Calculated properties

compound & space group & case & functional & remark & result \\
\hline
Y2Pd6B & R-3m & - & PET-MAD-S 1.6 (machine-learned potential) & doubtful & Voigt–Reuss–Hill shear modulus 27.34 GPa; polycrystalline Young's modulus (Hill) 76.45 GPa; single-crystal elastic constant C11 159.2 GPa; single-crystal elastic constant C12 104.5 GPa; single-crystal elastic constant C13 111.3 GPa; single-crystal elastic constant C33 152.4 GPa \\
Ba4Sn2SiGe9 & Cm & - & HSE06 & - & computed energy band gap 0.0 eV \\
Sr2PrSbO6 & P21/c & Rb substituting for Sr, 25% Rb & PBEsol+SOC & doubtful & net spin magnetisation per cell 2.892 μB; highest spin moment of any atom 1.429 μB; max. abs. orbital moment on a single atom 1.069 μB \\
Al3 Pd7 & C2/m & - & MEAM (force field) & without LO-TO splitting & highest phonon wavenumber at q = 0 (without LO–TO splitting) 354 cm^-1 \\
Sb1 Se1 Te1 & P-1 & - & r2SCAN & doubtful & Voigt–Reuss–Hill shear modulus 10.57 GPa; polycrystalline Young's modulus (Hill) 26.80 GPa; polycrystalline Poisson's ratio ν (Hill average) 0.267; polycrystalline longitudinal sound velocity 2.415 km s⁻¹; aggregate shear-wave velocity VS 1.361 km s⁻¹; θD from elastic constants 142.2 K \\
Co3 Fe2 Ga1 & C2/m & - & PBEsol+SOC & - & mean density of states in a window of roughly ±0.4 eV centred on EF 0.898 states/eV per atom; highest spin moment of any atom 2.576 μB; max. abs. orbital moment on a single atom 0.076 μB \\
Ba2 O6 Rh1 Zr1 & Fm-3m & Hf_Zr, 1 out of 4 & MACE-MPA-0 (machine-learned potential) & - & ΔE_sub -0.6 eV \\
Si2GeO6 & Ima2 & - & HSE06 & doubtful: it includes the strain energy of another functional's geometry & formation energy referenced to the Ibam phases of SiO2 and GeO2 1.871 meV atom⁻¹ \\
SrY3In2 & Pmc21 & (110) surface, 9.3 Å film & PBEsol & - & mean density of states in a window of roughly ±0.2 eV centred on EF 1.044 states/eV per atom \\
(110)-oriented Al1 Ga1 Sb2 surface & I-42d & 17.4 Å thick & r2SCAN & - & valence band maximum below the vacuum level 4.9 eV \\
(001)-oriented foordite SnNb2O6 surface & - & 8.3 Å thick & r2SCAN & - & computed smallest valence-to-conduction band gap at the same k-point 2.699 eV \\
C2 N5 Ti7 & C2/m & P_N (site 2 of 3), with 10% phosphorus & r2SCAN & - & a-axis length 10.14 Å; unit-cell edge length b 3.060 Å; lattice constant c 9.182 Å; average bond length at the dopant site (6 nearest neighbors) 2.317 Å; ΔV/V (per-atom volumes) 4.276 % \\